First-principles data

PBEsol run on Y3Ag2Ga in P4/mmm finished: DOS within ~0.2 eV of EF = 0.664 states/eV per atom, G_VRH = 32.30 GPa, VRH Young's modulus = 84.67 GPa, elastic tensor component C11 = 103.2 GPa, elastic tensor component C12 = 57.25 GPa, elastic tensor component C13 = 61.00 GPa
PET-MAD-S 1.6 (machine-learned potential) run on YAgSSe in R-3m finished: K0 = 67 GPa